First-principles data

Within r²SCAN, the (001) surface of ScAu4 (I4/m) (4.0 Å film) is found to have an E_surf of 1.34 J/m2. A Te dopant on a Br site (TeBr) in Cs₂GeCl₅Br (No. 107) (substituted fraction x = 1/4) was studied in r²SCAN, where its total magnetization of the cell equals 1 μ_B and its max. atomic spin moment ms equals 0.491 μ_B. A Sn dopant on an In site (SnIn) in AlInPt₂Mg₄ (No. 187) (substituted fraction x = 1/4) was studied in HSE (remark: doubtful: it includes the strain energy of another functional's geometry), where its substitution energy equals -0.30 eV. Cs2UBr6 (Fm-3m) was studied in PBEsol+SOC, where its net magnetization equals 0.18 μB per atom. Within r²SCAN, a Rh dopant on a Pt site (RhPt) in PtFr₂H₂ (No. 139) (substituted fraction x = 1/5) (remark: doubtful) is found to have a max. atomic spin moment ms of 0.328 μ_B. the α-Mg₂C₃ (100) surface (10.5 Å thick film) was studied in HSE12s, where its EA equals 3.15 eV. Within MACE-MPA-0 (machine-learned potential), the t-Na₃SbS₄ (001) surface (10.8 Å thick film) is found to have an E_surf of 0.24 J/m2. Within HSE, the (010) surface of GdNbO4 (C2/c) (5.5 Å film) is found to have a max. atomic spin moment ms of 6.909 μ_B. Within r2SCAN+D3(BJ)-ATM, the Al₂CuRu₃ (101̄0) surface (No. 164) (3.6 Å thick film) is found to have an electron work function of 4.50 eV. Within GGA-PBEsol, a Fe dopant on an In site (FeIn) in In₂Pt (No. 225) (substituted fraction x = 1/16) is found to have an electronic DOS in a window of about ±0.4 eV centered on the Fermi energy of 0.481 states/eV per atom, a spin polarization around the Fermi energy of -19.98 % and a max. atomic spin moment ms of 3.121 μ_B. Ni₂Pt₃PdFe₃ (No. 8) was studied in r²SCAN, where its ρ_calc equals 13.49 g/cm3, its average distance from each atom to its closest neighbor equals 2.582 angstrom, its a-axis lattice constant equals 8.283 angstrom, its b-axis lattice constant equals 3.830 angstrom, its unit-cell parameter c equals 7.926 angstrom and its β angle of the conventional unit cell equals 107.1 degrees. Within MS0, Cs3RbTeSSe4 (Cm) is found to have a cell volume per atom of 39.8 Å³ per atom. A neutral Co vacancy (next to 10 Co and 2 Cu) in Co8Cu (I4/mmm) (27-atom cell) was studied in r²SCAN, where its average outward displacement of the defect's nearest neighbors equals -0.015 angstrom and its largest host-atom relaxation distance equals 0.066 angstrom. Within GGA-PBEsol, SnIn₂Ni₆Sb (No. 187) is found to have an electronic DOS in a window of about ±0.4 eV centered on the Fermi energy of 0.604 states/eV per atom. the FeTi₂ (110) surface (No. 139) (6.3 Å thick film) was studied in GGA-PBEsol, where its electronic DOS in a window of about ±0.2 eV centered on the Fermi energy equals 0.926 states/eV per atom. Within optPBE-vdW, the (0001) surface of InSn3 (P63/mmc) (8.2 Å film) is found to have a calculated electronic band gap of 0.00 eV. Within r²SCAN, neutral antisite Ir on the Ga sublattice (IrGa) (site 1 of 3) in Ga₄Ir₃RuY₂ (No. 115) (relative to the pure elements, supercell of 30 atoms) is found to have an energy of formation of 1.71 eV. Within r²SCAN, SnGa₂Mn₂ (No. 164) is found to have an a-axis lattice constant of 4.463 angstrom, a unit-cell parameter c of 5.101 angstrom, a ρ_calc of 6.947 g/cm3, an average distance from each atom to its closest neighbor of 2.546 angstrom and a minimum interatomic distance of 2.516 angstrom. A neutral Mo vacancy (site 3 of 3) in W2Mo3AlN6 (P3m1) (48-atom cell) was studied in HSE, where its electronic DOS in a window of about ±0.4 eV centered on the Fermi energy equals 0.406 states/eV per atom. In experiments on YB2C2 (phase not stated), the band gap is 0 eV (a metal, no gap). YB₂C₂ (No. 140) was studied in r2SCAN+D3(BJ), where its calculated electronic band gap equals 0.00 eV. BiCuTlCl₆ (No. 5) was studied in GGA-PBEsol, where its lowest optical phonon frequency at Γ (imaginary shown as negative) equals 20.07 cm⁻¹. the CuYSi (112̄0) surface (No. 194) (4.1 Å thick film) was studied in HSE, where its calculated Eg (direct) equals 0.744 eV. InGa2N2As (Imm2) was studied in HSE, where its calculated electronic band gap equals 0.00 eV. Within HSE12s, AuV₈Ta₃ (No. 156) is found to have an electronic DOS in a window of about ±0.4 eV centered on the Fermi energy of 0.703 states/eV per atom.